DFT results

* orthorhombic SnGeO4 (010) surface in No. 65, slab thickness = 9.8 Å: GGA-PBE ionization energy 7.14 eV
* trigonal AlInN2 (11-20) surface in No. 156, slab thickness = 5.0 Å: HSE06@PBE ionization energy 5.97 eV
* MoWSe4, isolated sheet: r²SCAN ionization energy 5.45 eV
* GaIn3SeS3, isolated sheet: GGA-PBEsol (remark: doubtful) ionization energy 6.31 eV
* LiGaTe2 in R3m, (11-20) surface, 19.8 Å film: r²SCAN ionization energy 5.32 eV
* orthorhombic lanthanum indate (100) surface in No. 62, slab thickness = 8.9 Å: GGA-PBEsol ionization energy 5.70 eV
* SrI2 in Pnma, (001) surface, 17.0 Å film: GGA-PBE ionization energy 5.92 eV
* romarchite (tin monoxide), isolated sheet, 2-layer: PBE+D3 ionization energy 4.53 eV; vs experiment: SnO (P4/nmm): ionisation energy = 4.65 eV (film, p-type, measured in air, photoelectron spectroscopy in air)
* rhombohedral Al2GaIn2As5 (11-20) surface in No. 160, slab thickness = 8.3 Å: PBEsol+D3(BJ) ionization energy 5.07 eV
* Hf3S4Se2, isolated sheet: HSE (remark: doubtful) ionization energy 6.47 eV
* BN in F-43m, (110) surface, 9.0 Å film: PBE0@PBE ionization energy 7.96 eV
* tetragonal SnSiO4 (100) surface in No. 82, slab thickness = 8.0 Å: GGA-PBEsol ionization energy 8.43 eV
* rhombohedral yttrium oxide (0001) surface in No. 167, slab thickness = 7.5 Å: DFT-LDA ionization energy 4.51 eV
* trigonal rubidium hexafluorostannate (10-10) surface in No. 164, slab thickness = 10.7 Å: PW91 ionization energy 7.29 eV
* tetragonal TiSnO4 (110) surface in No. 109, slab thickness = 7.1 Å: GGA-PBE ionization energy 7.77 eV
* monoclinic MoWS2Te2 in No. 8, isolated sheet, 2-layer: r2SCAN+D3(BJ) ionization energy 5.14 eV
* wurtzite zinc selenide (10-10) surface in No. 186, slab thickness = 13.8 Å: HSE06@PBE ionization energy 6.31 eV; vs experiment: ZnSe (phase not stated): ionisation energy = 6.82 eV (photothreshold)
* orthorhombic lithium metasilicate (110) surface in No. 36, slab thickness = 4.6 Å: HSE06@PBE ionization energy 7.82 eV
* InGa2AlP4 in Cm, (010) surface, 4.0 Å film: PBE+D3(BJ) ionization energy 5.71 eV
* monoclinic Mo2W2S5Se3 in No. 8, isolated sheet, 1-layer slab: optB88-vdW (remark: doubtful) ionization energy 5.52 eV
* monoclinic BiSbS3 in No. 8, isolated sheet, 1-layer slab: HSE06@PBE (remark: doubtful) ionization energy 6.65 eV
* 3C-SiC in F-43m, (110) surface, 6.2 Å film, hydrogen-capped: HSE ionization energy 5.81 eV
* hexagonal Pb2RbAsBr2 (11-20) surface in No. 187, slab thickness = 4.3 Å: optB88-vdW ionization energy 4.20 eV
* Bi2AgNaCl8, isolated sheet: HSE06@PBE ionization energy 7.42 eV
* CdI2-type magnesium iodide, isolated sheet, 3-layer: HSE06+D3(BJ) ionization energy 7.00 eV
* indium monosulfide, isolated sheet: HSE06@PBE ionization energy 6.86 eV
* trigonal SnSi2Ge3 (11-20) surface in No. 156, H-passivated thin film, t = 8.1 Å: GGA-PBE ionization energy 4.56 eV
* barium telluride, (110)-oriented film, t ≈ 10 Å, outermost Ba atoms replaced with Sr: HSE06@PBE ionization energy 4.81 eV
* trigonal Si2GeSn (11-20) surface in No. 156, H-passivated thin film, t = 8.1 Å: DFT-LDA ionization energy 4.83 eV
* pyrite-type CdSe2 (001) surface, slab thickness = 6.7 Å: GGA-PBE ionization energy 5.07 eV
* GaInAsSb in P3m1, (11-20) surface, 6.6 Å film: GGA-PBE ionization energy 5.02 eV
* SiGe in Ama2, (100) surface, 5.9 Å film, hydrogen-capped: PBE0@PBE ionization energy 5.40 eV